First-principles data

Task: estimate the r²SCAN result for the (110) facet of MgCu6O8 (Fm-3m).
Answer: surface energy 0.98 J/m2

Q: What does r²SCAN+rVV10 give for the (110) facet of Zn2AsBr (I-42d)?
A: The surface energy is 0.48 J/m2.

Task: estimate the r²SCAN result for the (110) facet of V2NbO6 (P42/mnm).
Answer: surface energy 0.78 J/m2

Task: estimate the r²SCAN result for the (10-11) surface of LiLuTe2 (P-3m1).
Answer: surface energy 0.45 J/m2